Calculated properties

* isolated slab with 5 metal-atom layers built from bulk Fm-3m HfO2 in the (111) orientation, O → 2 F substitution, 2 per 44 Å² on each side: LDA on r²SCAN+rVV10 geometries (remark: not checked against measurements) E(parent bulk) − E(monoclinic P21/c bulk) 166.0 meV per cation
* vacuum-separated Hf0.5Zr0.5O2 (101) slab containing 8 cation planes and constructed from the non-centrosymmetric orthorhombic structure (space group Pca2_1), polar c axis, layer-by-layer Hf/Zr ordering, 3 adsorbed NH3 per face per 37 Å² surface unit cell: LDA on r²SCAN+rVV10 geometries (remark: not checked against measurements) E(parent bulk) − E(monoclinic P21/c bulk) 43.3 meV per cation
* a free-standing (100) film of 6 cation layers cut from non-polar orthorhombic (Pbcn) ZrO2, indexed on a 5.0 × 5.6 × 5.2 Å cell, with 1 × (O replaced by 2 F) on each face per 29 Å² cell: r²SCAN on r²SCAN+rVV10 geometries (remark: not checked against measurements) E(parent bulk) − E(monoclinic P21/c bulk) 125.9 meV per cation